orthorhombic FeHfNb [No. 74]; HISS (remark: without LO-TO splitting); ω_max(Γ): 324 cm⁻¹
cubic BiO6Sr2Ta [No. 225]; hybrid DFT (HSE06); calculated minimum direct band gap: 3.319 eV
YTi5Al4 [P4/mmm]; DFT (LDA) (remark: doubtful: it includes the strain energy of another functional's geometry); enthalpy of formation: -0.23 eV atom⁻¹
tetragonal AsYZr [No. 139]; HSE12; D(E) averaged from about 0.4 eV below to about 0.4 eV above EF: 0.665 states/eV per atom
trigonal AlGa5P3Sb3 [No. 156]; PET-MAD-S 1.6 (machine-learned potential); volume: 24.4 Å^3/atom
MoAl2Cu [P4/mmm]; DFT (PBEsol); calculated band gap Eg: 0.00 eV
orthorhombic Al3Cu3Hf3Ir2Ni [No. 44]; DFT (LDA) (remark: doubtful: it includes the strain energy of another functional's geometry); enthalpy of formation: -0.62 eV atom⁻¹
monoclinic scandium phosphate (ScPO4) [No. 14]; mTASK; electron effective mass: 1.57 mₑ
hexagonal Cu3Ir2Pt [No. 187], in the unit cell of PtNi2Cu3; DFT (PBEsol); frequency of the lowest Γ-point optical mode (negative values denote imaginary frequencies): 52.55 cm⁻¹
tetragonal Cs2MgS4Si [No. 121]; PET-OMAD-S (machine-learned potential) (remark: without LO-TO splitting); ω_max(Γ): 493 cm⁻¹
orthorhombic Au2PRbTe4 [No. 23]; MACE-MPA-0 (machine-learned potential); enthalpy of formation: -0.25 eV atom⁻¹
tetragonal Ir7PdSi4 [No. 121]; WC; volume: 14.8 Å^3/atom
monoclinic CoNb10Rh [No. 12]; DFT (r2SCAN); density ρ: 8.918 g/cc; average nearest-neighbour interatomic distance: 2.749 Å; lattice parameter along the a axis: 9.153 Å; b: 6.527 Å; lattice parameter c: 7.173 Å; ∠(a, c) of the conventional cell: 108.5 deg
orthorhombic lithium selenide (Li2Se) [No. 43]; RS-DDH; calculated minimum direct band gap: 4.347 eV
ZnCd2HgS4 [P-42m]; DFT (r2SCAN); enthalpy of formation: -0.71 eV atom⁻¹
KBaSb [F-43m]; hybrid DFT (HSE06); electron effective mass: 0.23 mₑ